Task: estimate the r2SCAN+rVV10 result for H$_{2}$O$_{2}$/Al(111), clean surface (coverage 0.91 per nm², reacted: split into OH2 (on Al) and O (on Al), 1 O-O and 1 O-H bonds opened and 1 O-H bond formed).
Answer: work function shift upon adsorption -0.74 eV

Q: What does r2SCAN+rVV10 give for Mg(η5-C5H5)2 on clean titanium (0001) (adsorbed without dissociation, 0.84/nm²) (remark: the slab's magnetism is unchecked; the slab's magnetism is probably much exaggerated; at best metastable, as a reacted form is lower in r2SCAN+rVV10)?
A: The work function shift upon adsorption is -0.68 eV and the absolute value of the Hirshfeld magnetic moment on the adsorbate is 0.29 Bohr magnetons.